At the ωB97X-D3(BJ) level, the gas-phase reaction Hf(CH3O)3Cp + SiH(NH2)3 → HfH(CH3O)3 + Si(NH2)3(cyclo[CHCHCHCHCH]) (second reactant: a molecular model of a hydride on nitride; surface modeled: silicon nitride) shows a reaction entropy at 298 K and 1 bar of 15.9 J/(mol K) and a zero-point contribution to the reaction enthalpy of -7.4 kJ/mol.
At the DFT (PBEsol) level, fluorine at the (11-21)[1-100] symmetric tilt grain boundary in hcp ruthenium (one solute atom per 0.84 nm²) (remark: only its sign in r2SCAN was checked against measurements) shows a Rice-Wang change in the work of separation per solute atom (negative if embrittling) (solute left where the cleavage finds it) of -4.58 eV.
According to r2SCAN+rVV10, the reaction Al-O + H2O → Al-OH + H-O of one molecule with one Al-O bond in amorphous Al2SiO5 (at one 1.8 Å bond picked as typical, with the attacked Al bonded to 4 O, and the leaving O to 3 Al at angles of 123° and 127° to the bond) (remark: this method missed its lab check on reaction energies; a learned potential made the glass; other bonds change too; the search is unsure in glasses with a metal; the attacked bond doesn't fully break) has a free energy of reaction (each gas at 1 bar, 25 °C) of 1.40 eV, a free energy of reaction (each gas at 1 bar, 400 °C) of 2.07 eV and a free energy of reaction (each gas at 1 bar, 900 °C) of 2.93 eV.
According to DFT (r2SCAN), Ni in solid solution in Mo (space group Im-3m) (remark: this method missed its lab check on differences between solutes) has an equilibrium activation energy of diffusion by vacancies, from its most stable site of 4.04 eV.
At the r2SCAN on r2SCAN+rVV10 geometries level, a surface Al atom (bonded to 6 Ni and 3 Al, and to Cl of the adsorbate; 0.2 Å above the adsorbate-free surface's top heavy atom; one of 4 alike) beside reacted SnCl4 (split into Cl3Sn (on Al and Ni) and Cl (on Al and Ni)) on bare NiAl(110) surface (coverage 1.08 per nm²) (remark: other products may be lower) shows a Bader charge of Al (ground state) of 1.81 e, a Bader charge of Al (with the core hole, counting its charge) of 0.42 e and a range of the initial-state Al 2p3/2 shifts over the like atoms (highest less lowest) of 0.17 eV.
According to scalar-relativistic r2SCAN, an isolated pair of neutral Xe and Hg atoms (lowest electronic state found, spin-unrestricted) has an expectation value of S² (2.6 Å apart) of 0.00, an expectation value of S² (2.8 Å apart) of 0.00, an expectation value of S² (3 Å apart) of 0.00, an expectation value of S² (3.25 Å apart) of 0.00, an expectation value of S² (3.5 Å apart) of 0.00 and an expectation value of S² (3.75 Å apart) of 0.00.
According to rev-vdW-DF2//r2SCAN+rVV10, the reaction Sc(OCH3)2* + F* + CH3OH(g) → Sc(OCH3)3* + HF(g) at a top Sc atom (originally bonded to 5 F) on ScF3(100) at its fivefold site (1.62 nm² cell) (remark: not checked against measurements; a state may be metastable) has a reaction energy of the ligand's uptake of 0.83 eV.
At the LAK on r2SCAN geometries level, a Ga atom (bonded to 5 O; 3.90 Å from the defect) at an O vacancy (charge 0; the missing O was bonded to 2 Ga and 1 Zn; nearest metals Ga at 1.4 Å, Ga at 1.5 Å, Zn at 2.8 Å, In at 2.9 Å and In at 3.4 Å) in a-InGaZnO4 (remark: such values missed their lab check; a learned potential made the glass; includes a lasting rearrangement of the glass) shows a quadrupole coupling C_Q of ⁷¹Ga of -16.0 MHz.